{"formula": "*CH₃CH → *CH₂CH + *H over Rh(111)", "xc": "harmonic transition-state theory on optB88-vdW//rev-vdW-DF2", "remark": "the same calculation in rev-vdW-DF2 missed its lab check on barriers", "log10(k_f/s⁻¹) at 200 °C": 7.6, "log10(k_f/s⁻¹) at 300 °C": 8.6, "log10(k_f/s⁻¹) at 400 °C": 9.2, "log10 of the backward rate constant in site⁻¹ s⁻¹ at 300 °C and unit coverages": 8.0}
{"formula": "hydroxylated monoclinic HfO2(-111), with 2.3 terminal OH, 2.3 bridging OH and 2.3 H2O per nm²", "case": "etch step *Hf + *OH + HF(g) + HF(g) → *Hf-F + HF(g) + H2O(g) (HF turning OH into H2O, with a second HF as the proton's relay), 1.31 nm² cell", "xc": "r²SCAN+rVV10", "remark": "not checked against measurements; a barrierless path may exist; a higher saddle may lie on the way; a lower path may exist; the product is barely a minimum; the saddle covers only a later part of the step; the saddle covers only part of the step", "reverse barrier from the adsorbed products [eV]": 0.03}
{"formula": "amorphous Ta2O5 with 4.7 OH per nm²", "case": "reaction O-H* + Mo(PhEt)2 → O-Mo(PhEt)(PhEt·H)* (Mo(PhEt)2 = bis(ethylbenzene)molybdenum), 1.27 nm² cell, gas at 10 Pa", "xc": "transition-state theory on HSE06-D3(BJ)//r²SCAN+rVV10", "remark": "r2SCAN+rVV10 missed its lab check on sticking probabilities; a lower path may exist; crowded by its periodic images; one patch of a glass that a learned potential made; the slab has a lower form", "Arrhenius activation energy for reaction from the adsorbed state (250 °C) [eV]": 1.33, "log10(k/s⁻¹) from the adsorbed state at 250 °C": -0.3, "log10 of the one-way (forward) rate per site in s⁻¹ at 250 °C, with no reverse reaction": -0.5}
{"formula": "gaseous GeMeI3", "case": "name: triiodo(methyl)germane", "xc": "ωB97X-D3(BJ)", "Hirshfeld partial charge on germanium [e]": 0.27, "Hirshfeld charge on the CH₃ ligand [e]": -0.03, "per-atom I Hirshfeld charge [e]": -0.08}
{"formula": "interstitial oxygen near the interface between amorphous HfO₂ and the underlying amorphous In₃GaZn₂O₈", "case": "1.8 Å into the amorphous In3GaZn2O8 from interface 1, bonded to 1 Hf + 1 O at charge +2, bonded to 1 Hf + 2 Zn at charge -2", "xc": "HISS", "remark": "one site in one model; a metastable level in HSE06; the glass itself may hold the carrier; its depth differs with its charge; the same calculation in HSE06 missed its lab check", "(+2/+1) charge transition level above the a-In₃GaZn₂O₈ VBM [eV]": 0.86, "(+1/0) charge transition level above the a-In₃GaZn₂O₈ VBM [eV]": 0.86, "(0/-1) charge transition level above the a-In₃GaZn₂O₈ VBM [eV]": 2.56}
{"formula": "Si₀.₅Ge₀.₅(100)-2×1 surface with one hydrogen atom bonded to each end of every dimer", "case": "tricarbonyl(trimethylenemethane)ruthenium adsorbed, 1.22 nm² cell, gas at 10 Pa", "xc": "transition-state theory on r²SCAN+rVV10", "remark": "not checked against measurements; one random arrangement of the alloy", "log10(θ) at adsorption-desorption equilibrium for the intact molecule, 250 °C, reactions ignored": -9.6}
{"formula": "Nd-substituted wurtzite GaN (4.17% cation-site substitution)", "case": "stress-free, one quasi-random Ga46Nd2N48 cell, single domain", "xc": "r²SCAN+rVV10", "frozen-ion piezoelectric stress coefficient e33 [C m⁻²]": -0.89, "ion-relaxation contribution to e33 [C m⁻²]": 1.74, "clamped-ion elastic constant C33 [GPa]": 441}
{"formula": "the gas-phase dissociative ionization e⁻ + GeCl3(NEtMe) → GeCl3⁺ + NEtMe + 2 e⁻", "xc": "PBE0-D3(BJ)//ωB97X-D3(BJ)", "remark": "not checked against measurements", "0 K thermochemical limit for the reaction [eV]": 11.42}
{"formula": "Hf adatom on free-standing graphene with a divacancy having 4 edge C atoms substituted by N", "xc": "r²SCAN+rVV10", "remark": "not checked against measurements; leaving the opening costs more", "penetration barrier through the sheet from the landing site [eV]": 1.35}
{"formula": "reaction Ru(CH2CHCH2)2(cod)(g) + 3 H2(g) → Ru(s) + 7 C2H4(g)", "case": "cod: 1,5-cyclooctadiene", "xc": "CCSD(T) with measured sublimation enthalpies", "ΔH_298K for the reaction [eV]": 1.61}
{"formula": "AlCl₃ adsorbed on the bare (111) facet of Al", "case": "coverage 0.91 per nm², intact", "xc": "rev-vdW-DF2", "remark": "the same calculation in r2SCAN+rVV10 missed its lab check", "adsorption energy with respect to 1/2 Al₂Cl₆(g) [eV]": -0.67}
{"formula": "dissociation of adsorbed CHOH into COH* and H* on Si-terminated t-MoSi₂(112) (tetragonal)", "xc": "harmonic transition-state theory on r²SCAN+rVV10//rev-vdW-DF2", "remark": "the same calculation in rev-vdW-DF2 missed its lab check on barriers; the surface itself rearranges", "log10(k_f/s⁻¹) at 200 °C": 1.4, "log10(k_f/s⁻¹) at 300 °C": 3.5, "log10(k_f/s⁻¹) at 400 °C": 5.0}